DFT results

Crystal  Case  Method  Remark  Harmonic vibrational frequency [cm^-1]  Harmonic vibrational frequency upon H-to-D isotopic substitution [cm^-1]
a-SiO2 terminated by OH at an areal density of 4.1 nm⁻²  band of the rock of CH3 bonded to N (mixed with the antisymmetric deformation of CH3 bonded to N; Si-N stretch of N bonded to two C and Si; the highest in wavenumber of 4 such; one mode per cell) at the reacting site after the step O-H* + SiMe2(NMe2)2 → O-SiMe(NMe2)2* + CH4, simulation cell of 1.5 nm²  r2SCAN+rVV10  such values missed their lab check in r2SCAN+rVV10; one small patch, and a learned potential made the glass; the product may have lower forms  1323  1251